DFT results

## C2Cl16Si6 (space group P-1), 1.5 GPa
rVV10 results
computed smallest valence-to-conduction band gap at the same k-point: 4.223 eV

## Bi2As2Se3Te3 (space group R3m)
r2SCAN+rVV10 results
average volume per atom: 28.7 Å³ per atom